DFT results

DFT-LDA run on PtNbTaS6 (space group Cm, No. 8) finished: density of states within about 0.2 eV of the Fermi level = 0.445 states/eV per atom
HSE06+D3(BJ) run on A7 P (space group R-3m), -1% biaxial strain in the (0001) plane finished: density of states within about 0.2 eV of the Fermi level = 0.131 states/eV per atom
rev-vdW-DF2 run on ReTi2S3Se3 (space group Cm, No. 8) finished: density of states within about 0.2 eV of the Fermi level = 0.298 states/eV per atom
DFT (PBEsol) run on Ga2Au2Ce (space group I4/mmm, No. 139), on the lattice of CeAu2Si2 (remark: doubtful) finished: density of states within about 0.2 eV of the Fermi level = 1.550 states/eV per atom, largest spin moment on one atom = 0.508 μB
rev-vdW-DF2 run on Zn5Ag (space group Cmmm, No. 65), -2.25% uniaxial strain along [010] finished: density of states within about 0.2 eV of the Fermi level = 0.314 states/eV per atom
SCAN+rVV10 run on MoCl3 (molybdenum(III) chloride) (space group Pm-3m, No. 221) finished: density of states within about 0.2 eV of the Fermi level = 1.113 states/eV per atom, mean Fermi velocity = 3.719 10⁵ m/s
SCAN run on GaZn2Au (space group P4/mmm, No. 123) finished: density of states within about 0.2 eV of the Fermi level = 0.256 states/eV per atom, mean Fermi velocity = 10.24 10⁵ m/s
HSE06 hybrid DFT run on Pd5MnMg4 (space group P4/mmm, No. 123) (remark: not the ground state; doubtful) finished: density of states within about 0.2 eV of the Fermi level = 0.280 states/eV per atom
r2SCAN meta-GGA run on Ga4Zr3 (space group Immm, No. 71) finished: density of states within about 0.2 eV of the Fermi level = 0.416 states/eV per atom
r2SCAN-L run on CaScAu (space group P-62m) finished: density of states within about 0.2 eV of the Fermi level = 1.082 states/eV per atom
r2SCAN meta-GGA run on PtFe5Mn2 (space group Imm2, No. 44) (remark: not the ground state) finished: density of states within about 0.2 eV of the Fermi level = 0.725 states/eV per atom, spin polarisation near the Fermi level = -60.26 %, largest spin moment on one atom = 3.602 μB
r2SCAN meta-GGA run on Ga4Ca5Ge (space group P4/mmm, No. 123) finished: density of states within about 0.2 eV of the Fermi level = 0.427 states/eV per atom